HSE06 gives orthorhombic CuRh₂Ta (Pmmm) a softest optical mode frequency at q = 0 (negative if unstable) of 114.2 cm^-1. r²SCAN predicts that monoclinic Cu₂MgSiS₃Se (Cm) has a lattice parameter a of 7.730 Å, a lattice parameter b of 7.719 Å, a c-axis length of 6.440 Å, a calculated density of 3.803 g/cc, a mean NN distance of 2.240 Å and a conventional unit-cell parameter β of 126.3 deg.